| Compound | Symmetry | Theory | Bulk modulus B0 [GPa] |
|---|---|---|---|
| hexagonal MgNi6Ge6 | P6/mmm, hexagonal | r2SCAN meta-GGA | 150 |
| Hf4GeC2P | P-6m2 | r2SCAN meta-GGA | 176 |
| triclinic SrBi2B4O10 | P-1, triclinic | r2SCAN meta-GGA | 59 |
| La2Mo2N5 | P4/mmm | r2SCAN meta-GGA | 201 |